Calculated properties

We ran r²SCAN on the (100) surface of Ta3Al2 (P4/mbm) (13.8 Å film) and found that its surface energy σ is 2.89 J m⁻².
When a (110) slab of Mg-Rh compound Mg2Rh (I4/mmm, tetragonal) (6.7 Å thick layer) is calculated with SevenNet-l3i5 (machine-learned potential), the surface energy σ is 0.86 J m⁻².